{"compound": "orthorhombic YPdAg₂", "space_group": "Cmcm", "method": "DFT-r2SCAN", "reflectance at 450 nm [%]": 45, "reflectance at 550 nm [%]": 53, "reflectance at 633 nm [%]": 59, "reflectance at 650 nm [%]": 61}